Computed values

Within r²SCAN with a full core hole, an O atom (neighbours Ga at 1.93 Å (which has 5 O), Zn at 2.15 Å (4 O), In at 2.23 Å (6 O), In at 2.23 Å (4 O); 2.47 Å from the defect) at an O vacancy (charge +2; the missing O was bonded to 1 In, 1 Ga and 1 Zn; nearest metals Ga at 2.1 Å, Zn at 2.1 Å, In at 2.5 Å, Ga at 3.0 Å and Zn at 3.4 Å) in amorphous form of InGaZnO4 (1 eV broadening, energy scale calibrated to ZnO's measured peak) (remark: not checked against measurements; a learned potential made the glass) is found to have a peak cross-section of the O K-edge absorption (1st of 4 peaks) of 1.14 Mb, a peak cross-section of the O K-edge absorption (2nd of 4 peaks) of 0.99 Mb, a peak cross-section of the O K-edge absorption (3rd of 4 peaks) of 0.56 Mb and a peak cross-section of the O K-edge absorption (4th of 4 peaks) of 0.46 Mb.